Ge3SiO8 [C2], under biaxial strain of +0.8% in the (010) plane; PBE; lattice parameter along the a axis 7.263 angstrom; b-axis length 7.170 angstrom; unit-cell parameter c 7.261 angstrom; density 3.285 g/cm3; mean NN distance 1.709 angstrom; shortest Si–neighbor distance in the first coordination shell 1.635 angstrom
Nb3TiO8 [Immm]; PBE; near-Fermi-level density of states (DOS, window half-width ≈ 0.4 eV) 0.430 states/eV per atom
CuAu-ordered copper indium diselenide; r²SCAN; E_f -0.6 eV per atom [measured: CuInSe2 (I-42d): formation enthalpy = -200 kJ/mol]
Mg2KRbF6 [P4/mmm]; PBEsol; lattice parameter along the a axis 4.020 angstrom; unit-cell parameter c 8.040 angstrom; density 3.670 g/cm3; mean NN distance 2.169 angstrom; shortest K–neighbor distance in the first coordination shell 2.813 angstrom; maximum first-shell bond length around potassium 2.843 angstrom
ErNbO4 (erbium niobate) [I-4m2]; PBE; calculated bandgap energy 0.0 eV
GeBiSb3Se7 [P3m1]; HSE06 (remark: doubtful: the step to a band edge, which was taken from another method's bands, may not hold here); calculated E_g^dir 0.291 eV
In3TeSeS [Cm]; r2SCAN+D3(BJ); E_f -0.6 eV per atom
CeOS [F-43m]; LDA; calculated E_g^dir 1.263 eV